DFT results

1. SnCs4GeBr12 [R-3m, No. 166], +2.25% [1-100]/[0001] shear strain: PBE+D3 calculated minimum vertical band gap 1.001 eV